Simulation summary

With rev-vdW-DF2, we obtain for Hf3TiSe6Te2 (P2/m) a density of states within about 0.4 eV of the Fermi level of 0.333 states/eV per atom.
With DFT (PBEsol), we obtain for Sn(Bi) in Ba2Bi (I4/mmm) (sublattice concentration 1/10) (remark: doubtful: the average over energy may be far from the value at the Fermi level itself, and can even change the other way) a density of states within about 0.4 eV of the Fermi level of 0.598 states/eV per atom.
Calculations on Hf3NbN4(11-20) (R-3m) (4.7 Å slab) with r2SCAN meta-GGA yield a surface energy of 2.81 J/m².
With r²SCAN+D4, we obtain for neutral V(In) (site 3 of 4) in In4Ga2AlAs7 (R3m) (vs. pure elements, 56 atoms/cell) (remark: doubtful) a formation energy of 3.36 eV.
With TM, we obtain for Ta2Mo4B3C (Amm2) a density of states within about 0.4 eV of the Fermi level of 0.520 states/eV per atom.
With r²SCAN+D4, we obtain for chalcopyrite ZnSiSb2(1 1 0) (6.4 Å slab) (remark: doubtful) a work function of 4.93 eV.
Calculations on Ca2Pd4InSn(10-10) (P-3m1) (3.9 Å slab) with DFT (PBEsol) yield a work function of 3.43 eV.
With r2SCAN meta-GGA, we obtain for Al3As2Sb (Pm) a lattice constant a of 7.162 Å, a lattice constant b of 4.134 Å and a lattice constant c of 10.11 Å.
With PBEsol+DMFT, we obtain for a (001) film of NiAu (about 14 Å thick) a largest lasting moment of a d shell in the paramagnet of 0.416 μB, a largest instantaneous moment of a d shell of 1.027 μB and a mass enhancement of the quasiparticles of 2.665.
With vdW-DF2, we obtain for a sheet of MgSnGe2O6 (R3) (1 layer) (remark: doubtful) an electron affinity of 3.12 eV.
Calculations on stannite Cu2CdSnSe4 (I-42m) with r²SCAN+D3(BJ)-ATM yield a calculated widest gap near the Fermi level of 0.531 eV and a calculated gap between filled and empty levels of 0.000 eV. Experiment gives Cu2CdSnSe4 (I-42m) a band gap of 0.9 eV (stannite, 298 K).
Calculations on HfTiNi2(11-20) (R-3m) (4.1 Å slab) with r2SCAN meta-GGA yield a surface energy of 2.00 J/m².
With HSE06 hybrid DFT, we obtain for Mg2BN2Br(0 0 1) (C2/c) (12.2 Å slab) a surface energy of 0.51 J/m².
Calculations on Ba2MoO4(0 0 1) (I4/mmm) (6.7 Å slab) with DFT-LDA (remark: doubtful: it includes the strain energy of another functional's geometry) yield a surface energy of 0.62 J/m².
With r2SCAN meta-GGA, we obtain for Sr2MnTe2F2 (P-4m2) a largest spin moment on one atom of 4.409 μB.
With r²SCAN+SOC, we obtain for neutral V(Nb) (site 1 of 4) in TaNb7As3P5 (C2) (vs. pure elements, 32 atoms/cell) a formation energy of 4.28 eV.